phosphosilicate glass with one P to eight Si (modelled as Si32P4O74), reaction P-O + HCl → P-Cl + H-O of one molecule with one P-O bond, at one 1.56 Å bond picked as typical, with the attacked P bonded to 4 O, and the leaving O to 1 P and 1 Si at an angle of 144° to the bond, in the product; r²SCAN+rVV10 (remark: the glass is a bond-switching model); q_Bader(attacked P): 3.56 e; leaving O Bader charge: -1.47 e; Bader charge of the molecule-derived Cl: -0.63 e; partial charge (Bader) on the transferred H: 0.67 e
Si₂₈B₆P₄O₇₅ model of BPSG with three B and two P for every 14 Si, reaction P-O + H2O → P-OH + H-O of one molecule with one P-O bond, initial state with the molecule next to a single representative bond, d(P–O) = 1.57 Å, ∠P–O–Si = 127°, attacked P bonded to 4 O, leaving O to 1 P + 1 Si; r²SCAN+rVV10 (remark: the glass is a bond-switching model; other bonds change too); q_Bader(attacked P): 3.79 e; leaving O Bader charge: -1.60 e; Bader charge of the molecule-derived O: -1.41 e; partial charge (Bader) on the transferred H: 0.69 e